Calculated properties

When the third transition state in the aqueous cleavage of the Si-O bond of Si(OH)3-OB(OH)3⁻ (a cluster model of borosilicate glass) by H3PO4 (3 further explicit waters, etchant at 1 mol/L, associative path; at this point: Si-O breaks and H transfer) is calculated with B3LYP-D4/C-PCM, the Si(central)–O(leaving) bond length is 2.138 Å and the imaginary frequency magnitude is 83 cm^-1. When the third transition state in the aqueous cleavage of the Si-O bond of Si(OH)F2-OSiH3 (a cluster model of SiO2) by F⁻ (3 further explicit waters, etchant at 1 mol/L, associative path; at this point: 2 H transfers) is calculated with B3LYP-D4/C-PCM, the Si(central)–O(leaving) bond length is 1.852 Å and the imaginary frequency magnitude is 540 cm^-1.